First-principles data

Task: estimate the SevenNet-l3i5 (machine-learned potential) result for InAlO3 [R3c, rhombohedral].
Answer: B0 167 GPa

Q: What does GGA-PBEsol give for an ordered Co2Hf0.5Zr0.5Si2(010) slab [C2/m, monoclinic] (5.5 Å thick)?
A: The electron work function is 4.61 eV.

Task: estimate the GGA-PBEsol result for a KTiSe2(11-20) slab [R3m, rhombohedral] (5.6 Å thick).
Answer: electron work function 3.24 eV

Q: What does LDA give for Cl substituting for Se in VSe2 [P-3m1] (under +1.5% of biaxial strain in the (0001) plane, 1 in 16)?
A: The electronic DOS in a window of about ±0.4 eV centered on the Fermi energy is 0.685 states/eV per atom, the spin polarization around the Fermi energy is -7.06 % and the largest local spin magnetic moment μ_spin is 0.785 μB.

Task: estimate the GGA-PBE result for O substituting for N (next to 1 Hf and 5 Zr) in Hf3Zr4C2N5 [I4mm] (20% O).
Answer: electronic DOS in a window of about ±0.4 eV centered on the Fermi energy 0.292 states/eV per atom

Task: estimate the GGA-PBE result for TaMo [Pm-3m].
Answer: average volume per atom 16.8 Å³/atom

Q: What does r²SCAN give for NaBaP [P-62m, hexagonal]?
A: The formation energy per atom is -0.98 eV atom⁻¹.

Task: estimate the GGA-PBE result for La substituting for Ba in rhombohedral BaTiO3 [R3m] (under -1.6% of biaxial strain in the (0001) plane, 1 in 7).
Answer: lattice parameter a 5.647 Å, cell parameter along the c axis 6.992 Å, average distance from the dopant site to its 12 nearest neighbors 2.758 Å and relative change in volume per atom -1.960 %

Task: estimate the revPBE result for a (001) slab of NiSi (about 11 Å thick, with palladium in place of the outermost nickel).
Answer: electronic DOS in a window of about ±0.2 eV centered on the Fermi energy 0.359 states/eV per atom

Task: estimate the HSE06@PBE result for ordered In0.5Ga0.5AlO3 [R3, rhombohedral].
Answer: calculated energy band gap 4.90 eV

Q: What does r²SCAN give for an ordered In0.5Al0.5As0.5Sb0.5(11-20) slab [P3m1, trigonal] (8.6 Å thick)?
A: The calculated direct gap Eg,dir is 1.499 eV.

Q: What does GGA-PBEsol give for a Ga2AlAs2Sb(11-20) slab [P3m1, trigonal] (4.1 Å thick)?
A: The γ_surf is 0.53 J/m^2.

Q: What does GGA-PBEsol give for an ordered AlP0.5Sb0.5(11-20) slab [P3m1, trigonal] (8.2 Å thick)?
A: The ionization potential (IP) is 5.13 eV.

Q: What does r²SCAN give for Pd3Sb2Se2 [C2/m, monoclinic] (remark: doubtful: it includes the strain energy of another functional's geometry)?
A: The formation energy per atom is -0.36 eV atom⁻¹.

Task: estimate the LDA result for the (11-20) surface of Ga5P2As2Sb [R3m] (6.1 Å film) (remark: doubtful: it includes the strain energy of another functional's geometry).
Answer: γ_surf 0.81 J/m^2

Task: estimate the PET-OMat-S (machine-learned potential) result for a Sb substitutional on Ge (SbGe) in ordered TiSi0.75Ge0.25 [Fmmm, orthorhombic] (1-in-4 replacement).
Answer: ΔE_sub 0.86 eV

Q: What does rev-vdW-DF2 give for a Cd substitutional on Al (CdAl) in RuCuAl4 [I422, tetragonal] (6.25% Cd doping)?
A: The electronic DOS in a window of about ±0.4 eV centered on the Fermi energy is 0.483 states/eV per atom.

Q: What does GGA-PBE give for SrGaAl2Si [P-3m1, trigonal]?
A: The electronic DOS in a window of about ±0.2 eV centered on the Fermi energy is 0.306 states/eV per atom.

Q: What does LDA give for a nanosheet of ordered Bi2Se2.5Te0.5 [C2/m, monoclinic] (1L nanosheet)?
A: The conduction band minimum below the vacuum level is 5.26 eV.

Q: What does PET-OMat-S (machine-learned potential) give for a TiSiC2(10-10) slab [P63mc, hexagonal] (11.1 Å thick)?
A: The γ_surf is 1.51 J/m^2.

Task: estimate the r²SCAN result for a neutral Ge vacancy (site 1 of 4) in GeSi2 [Cm] (36-atom cell, Ge-rich) (remark: doubtful: it includes the strain energy of another functional's geometry).
Answer: E_f 3.73 eV

Q: What does HSE06@PBE give for a M'-YTaO4(010) slab [P2/c, monoclinic] (5.5 Å thick)?
A: The conduction band minimum below the vacuum level is 2.25 eV.

Task: estimate the GGA-PBE result for La2Y2Sc3AlO12 [P-4, tetragonal] (remark: doubtful).
Answer: directional harmonic mean hole mass ⟨1/mh*⟩⁻¹ 1.019 mₑ

Task: estimate the PBE+D4 result for GaSb (remark: doubtful: so small a gap may close between the k-points).
Answer: calculated energy band gap 0.06 eV
Experimentally, it has a band gap of 0.67 eV (direct).